When Pt_4 cluster on the hydroxylated (-111) surface of monoclinic HfO₂ with 2.3 nm⁻² terminal OH and 2.3 nm⁻² bridging OH (lowest form found, unreacted with the surface) is calculated with rev-vdW-DF2 (remark: the same calculation in r2SCAN+rVV10 missed its lab check; the program warned about an electronic state), the binding energy per atom against free atoms (positive if bound) is 4.14 eV.

When the protonolysis channel of the gas-phase InCl₃ + CH₃C(O)OH reaction leading to In(CH₃C(O)O)Cl₂ + HCl is calculated with PW6B95-D3(BJ)//ωB97X-D3(BJ), the reaction enthalpy at 298 K is -5.5 kJ/mol.

We ran DFT-HSE06 on S_Si–Se_Si in diamond cubic silicon (in its lowest form at each charge) (remark: a charge isn't stable at this strain) and found that its transition level above the valence band top at +2% biaxial strain in the (001) plane in the most favourable orientation (+1/0) is 0.815 eV.

When one HF molecule in SiO₂ glass of ordinary density modelled by the bond-switching method (at one cell's bottleneck, in a ring of 8 Si and 8 O atoms, centred 2.02 Å from the nearest atom of the undisturbed glass, closest contact H to O 1.50 Å, at the transition state) is calculated with r2SCAN+rVV10 (remark: the glass is a bond-switching model), the harmonic wavenumber of the guest with the glass held still (highest mode) is 3440 cm-1, the harmonic wavenumber of the guest with the glass held still (2nd highest mode) is 890 cm-1, the harmonic wavenumber of the guest with the glass held still (3rd highest mode) is 670 cm-1, the harmonic wavenumber of the guest with the glass held still (4th highest mode) is 340 cm-1 and the harmonic wavenumber of the guest with the glass held still (5th highest mode) is 150 cm-1.

When magnesium diffusion in the Rh lattice is calculated with DFT-PBEsol (remark: the same calculation in r2SCAN missed its lab check), the activation energy including any defect formation is 3.92 eV.

When an In atom (neighbours O at 2.09, 2.12, 2.15, 2.21 and 2.28 Å; nearest metal Zn at 3.25 Å; 2.61 Å from the defect) at interstitial H (charge +1; as a hydroxyl; nearest metals In at 2.6 Å, In at 2.6 Å, In at 2.6 Å, In at 2.7 Å and Zn at 2.8 Å) in a-In-Zn-O (cation ratio In:Zn = 2:1) is calculated with DFT-r2SCAN (remark: not checked against measurements; a learned potential made the glass; includes a lasting rearrangement of the glass; without the cell's charged background, about 0.2 eV higher per unit of positive charge; with the core hole its sign may differ), the initial-state In 1s binding-energy shift (relative to its element's mean in the defect-free film) is 0.61 eV and the initial-state In 1s binding-energy shift (relative to the same atom without the defect) is 0.50 eV.

We ran r2SCAN molecular dynamics on one impact of a neutral 25 eV Ar atom on NH₂/NH-terminated β-Si₃N₄(0001) (6.0 and 6.0 nm⁻², respectively) (incident along the normal, on a line that passes 1.55 Å from H 0.1 Å above the top and 0.40 Å from H 0.8 Å below the top, slab at 0 K, depths below the host's highest atom, negative above it) (remark: one trajectory, not a mean) and found that its gain in potential energy (at 37.1 fs) is 9.82 eV, its gain in potential energy (at 54.4 fs) is 12.93 eV, its gain in potential energy (at 91.4 fs) is 12.92 eV, its gain in potential energy (at 119.8 fs) is 8.72 eV, its gain in potential energy (at 160.8 fs) is 7.72 eV and its gain in potential energy (at 186.6 fs) is 6.41 eV.

When Al(CH₃)₂ on Al/Sc-terminated Al₃Sc(111) with preadsorbed Cp (3.0 nm⁻²) (2.03 nm² cell) is calculated with rev-vdW-DF2 (remark: this method missed its lab check on clean surfaces; the surface itself rearranges; may include a further rebuilding of the surface; the clean surface's cell may differ in width), the change in adsorption energy from the clean surface (positive if weaker) is 0.28 eV.

When Be_Ga in ZnInGaO₄ (indium gallium zinc oxide) [R3m] (ordered model, charge -1, no free-carrier scattering, 1e20 defects/cm³) is calculated with r2SCAN + T-matrix and Boltzmann transport (remark: this method missed its lab check on dopants that give free carriers; the defect's scattering is probably a little low; the real, disordered material conducts heat much less well), the mean phonon-defect scattering rate from the force-constant change alone (1 THz) is 0.29 ns⁻¹ and the mean phonon-defect scattering rate from the force-constant change alone (1.5 THz) is 1.9 ns⁻¹.

We ran rev-vdW-DF2 on the reaction HCOOH* → HCO* + OH* on Ru(0001) precovered with 1.3 dmpd per nm² (1.59 nm² cell, dmpd: 2,4-dimethylpentadienyl) (remark: this method missed its lab check on clean surfaces' barriers; any barrier to entering the layer is left out) and found that its energy of the transition state relative to the gas-phase reactant is -0.57 eV.

When the surface reaction CH₂CC* → CHCC* + H* over η2-CuAl(001) (Al/Cu termination, b < c < a setting) is calculated with optB88-vdW//rev-vdW-DF2 (remark: the same calculation in rev-vdW-DF2 missed its lab check), the activation barrier from the adsorbed reactant is 1.19 eV.

We ran harmonic transition-state theory on RPBE//rev-vdW-DF2 on the reaction Ir(CH2CHCHCH2)(Cp)* → Ir(CH2CHCHCH2)* + (Cp)* on Ir(211) precovered with 7.7 O per nm² (1.82 nm² cell) (remark: the barrier may be too high, as the path starts above the reactants' lowest state; DFT didn't follow the whole path; may be too fast, as any rise to the separated fragments isn't counted; the reactant is unbound in this method, so this means little) and found that its log10 of the forward rate constant in s⁻¹ (200 °C) is -16.3, its log10 of the forward rate constant in s⁻¹ (300 °C) is -11.3 and its log10 of the forward rate constant in s⁻¹ (400 °C) is -7.8.

When the reaction O-AlMe2* + N2O → O-AlMe(OMe)* + N2 (oxidant's insertion; following O-H* + AlMe3 → O-AlMe2* + CH4; the grafted Al is bonded to one O and one OH of the surface) on hydroxylated α-Al2O3(0001), with 15.3 bridging OH per nm² (1.37 nm² cell) is calculated with ωB97M-V//r2SCAN+rVV10 (remark: not checked against measurements), the activation barrier (from the adsorbed state) is 1.95 eV, the transition-state energy (relative to the separated reactants) is 1.57 eV, the reverse barrier (from the adsorbed products) is 5.57 eV and the overall barrier (largest rise from any state to a later one, desorption included) is 1.95 eV.

We ran HSE06-D3//r2SCAN+rVV10 on SiMe3Cl adsorbed on Ge(110), with one H on each top Ge atom (coverage 0.74 per nm², intact) (remark: not checked against measurements) and found that its adsorption energy (negative if bound) is -0.41 eV.

We ran DFT-r2SCAN on a threefold-coordinated Ga atom with one dangling bond and three N neighbours, near the interface between Si₃N₄ and GaN(1-100) (0.6 Å into the GaN from interface 1) (remark: one site in one model; one charge is only metastable; the same calculation in HSE06 failed its lab check on Si and SiC) and found that its transition level above valence band of GaN (+1/0) is 2.44 eV and its transition level above valence band of GaN (0/-1) is 3.01 eV.